DFT results

1. tetragonal Ni9InAl2 in P4/mmm: DFT-r2SCAN plasma frequency 4.03 eV, rms Fermi velocity 3.62 ×10⁵ m/s, resistivity times mean free path 13.0 ×10⁻¹⁶ Ω m², lowest plasma frequency 3.70 eV, highest plasma frequency 4.19 eV, resistivity times mean free path along best axis 12.1 ×10⁻¹⁶ Ω m²
2. Sr2Rh2Al in C2/c: DFT-r2SCAN plasma frequency 3.17 eV, rms Fermi velocity 4.74 ×10⁵ m/s, resistivity times mean free path 24.5 ×10⁻¹⁶ Ω m², lowest plasma frequency 2.95 eV, highest plasma frequency 3.53 eV, resistivity times mean free path along best axis 20.6 ×10⁻¹⁶ Ω m²